DFT results

Within HSE06 on r2SCAN+rVV10 geometries, a free-standing (010) slab of monoclinic (P21/c) Hf₀.₅Zr₀.₅O₂ with 5 cation layers (plane-by-plane Hf/Zr ordering, uncovered surfaces) (remark: this method missed its lab check; it may have no barrier to the lower form; only metastable; the k-mesh can miss a band edge) is found to have a bulk-based ionization potential (IP) of the surface with higher E_vac of 8.90 eV and an ionization energy (IE) from the bulk VBM to the lower of the two faces' vacuum levels of 8.73 eV. Within one-shot HSE06 on r2SCAN+rVV10 orbitals and geometries, a vacuum-separated ZrO₂ (100) slab containing 6 cation planes and constructed from the tetragonal structure (space group P42/nmc) (bare slab, Miller indices for a 3.6 × 3.6 × 5.2 Å cell) (remark: not checked against measurements; the film left that phase as it relaxed, and what it became depends on the search; the k-mesh can miss a band edge) is found to have an ionisation energy I (mean of top and bottom faces) of 6.80 eV, an EA (average of both surfaces) of 1.60 eV and a calculated bandgap energy (counting any surface states) of 5.2 eV. Within r2SCAN+rVV10, a free-standing (111) slab of monoclinic (P21/c) HfO₂ with 5 cation layers (-3% in-plane biaxial strain, unpassivated) (remark: the same calculation in HSE06 missed its lab check; the k-mesh can miss a band edge) is found to have an ionization energy from the bulk VBM averaged over both surfaces of 7.63 eV.